Calculated properties

Within PBE, MoTaTe₄ (#187) (remark: doubtful: it includes the strain energy of another functional's geometry) is found to have a formation energy of -0.30 eV per atom. AuAgSn2In2 (P-6m2) was studied in PBEsol, where its formation energy equals 0.02 eV per atom. Gd₂Ni₃Si₅ (#72) was studied in PBE+U, where its formation energy equals -0.77 eV per atom. Within PBEsol, Al₃P₂As (#119) is found to have a formation energy of -0.52 eV per atom. Zr₆CN₅ (#164) was studied in WC, where its formation energy equals -2.01 eV per atom. Within SevenNet-0 (machine-learned potential), ErNbO₄ (#119) is found to have a formation energy of -3.06 eV per atom. EuRhTl₂Si₂ (#74) was studied in PBE+U, where its formation energy equals -0.10 eV per atom. LaY₃Mn₄Si₄ (#99) was studied in PBE, where its formation energy equals -0.56 eV per atom. LaIrPb3 (I4mm) was studied in PET-MAD-S 1.6 (machine-learned potential), where its formation energy equals -0.28 eV per atom. MgAuP (#189) was studied in PET-OMat-S (machine-learned potential), where its formation energy equals -0.31 eV per atom. Cs₂ClBr (#123) was studied in PBE, where its formation energy equals -1.89 eV per atom. Within PBE, Mg₁₀TlPb (#5) is found to have a formation energy of -0.02 eV per atom.